DFT results

Formula	Symmetry	Case	Theory	Remark	Diffusion barrier in the (001) plane without zero-point correction [eV]	Energy barrier to diffusion parallel to the (001) plane including zero-point vibrational energy [eV]
ditantalum nitride	P-31m, no. 162	migration of the Br interstitial	r2SCAN	not checked against measurements; the lowest interstitial has a host atom off its site, which may take a high barrier to reach; in the undisturbed crystal it would dissolve less, bind to vacancies more strongly and perhaps move faster; the small cell strains the interstitial, raising its energy; the small cell strains the saddle, raising its energy; reaching this path from the most stable site may cost more	0.65	0.64